Task: estimate the rev-vdW-DF2 result for CH on the Si-terminated IrSi(011) surface (axes b < a < c) with a precoverage of 7.6 Si per nm² (lateral cell area: 1.57 nm²).
Answer: shortest bond from adsorbate C to surface Si 1.91 Å and C-H bond length within the adsorbate 1.10 Å

Q: What does RPBE//rev-vdW-DF2 give for SiH3CH3 adsorbed on Si-terminated CoSi2(111) precovered with 3.4 acac per nm² (1.49 nm² cell, acac: acetylacetonate) (remark: the same calculation in rev-vdW-DF2 missed its lab check on clean surfaces; the surface itself rearranges; the layer has a lower arrangement that the search missed; the clean surface's cell may differ in width)?
A: The change in adsorption energy from the clean surface (positive if weaker) is 0.09 eV.

Task: estimate the r²SCAN+rVV10 result for an individual Si atom on an uncovered InAs(110) substrate (remark: a lower site may have been missed).
Answer: distance to the nearest As atom (at the easiest hop's saddle) 2.37 Å, height above the clean surface's outermost atom (at the easiest hop's saddle) 1.51 Å, Bader charge (at the easiest hop's saddle) 0.38 e and magnitude of its Hirshfeld spin moment (at the easiest hop's saddle) 0.00 μB

Task: estimate the DFT (r2SCAN) result for an O atom (bonded to 2 Ga and 1 Zn; 3.97 Å from the defect) at an O vacancy (charge 0; the missing O was bonded to 3 Ga; nearest metals Ga at 1.4 Å, Ga at 1.5 Å, Ga at 2.8 Å, Ga at 3.4 Å and Ga at 3.6 Å) in amorphous GaZnO_x (Ga/Zn = 2/1) (remark: such values missed their lab check; a learned potential made the glass; includes a lasting rearrangement of the glass).
Answer: quadrupole coupling C_Q of ¹⁷O 4.95 MHz and field-gradient asymmetry η 0.50

Q: What does harmonic transition-state theory on optB88-vdW//rev-vdW-DF2 give for the reaction SiH2I2* → SiHI2* + H* on Si-terminated Mo3Si(110) precovered with 8.9 Cl per nm² (1.35 nm² cell) (remark: the same calculation in rev-vdW-DF2 missed its lab check on clean surfaces' barriers; the barrier may be too high, as the path starts above the reactants' lowest state; the surface itself rearranges; the layer rearranges into a higher form than its reference, and a lower one may exist)?
A: The log10 of the reaction probability per collision from the gas (300 °C, if the layer doesn't block it) is -24.1.

Task: estimate the PBEsol on HSE06 geometries result for a lanthanum–yttrium defect pair (La_Zr–Y_Zr) in HfZrO4 (space group Pc, #7) (polar orthorhombic phase, alternating Hf/Zr (001) layers, charge state -1, S = 1/2, approximately C1 symmetry) (remark: this charge is never the stable one).
Answer: net spin on all the Hf atoms 0.00 electrons, net spin on all the La atoms 0.04 electrons, net spin on all the O atoms 0.97 electrons, net spin on all the Y atoms 0.00 electrons and net spin on all the Zr atoms -0.01 electrons

Task: estimate the RPBE result for defect-free bcc Mo (mode I loading normal to (431) at 0 K, fixed cross-section, no shear, slip suppressed by the minimum cell size, tension positive).
Answer: normal stress (at 31.5% strain) 40.0 GPa, normal stress (at 33% strain) 39.9 GPa, normal stress (at 36% strain) 39.4 GPa and normal stress (at 39% strain) 38.7 GPa

Q: What does PBEsol on HSE06 geometries give for a calcium–vacancy defect pair (Ca_Hf–V_O) in monoclinic HfO2 (charge -1, spin 1/2, on the O site with 3 Hf at a mean 2.08 Å, about C1 symmetry, nucleus: Hf with 7 O at 2.04 to 2.25 Å, 3.38 Å from the atom with the most spin)?
A: The net spin on the atom (in its Voronoi cell) is 0.008 electrons.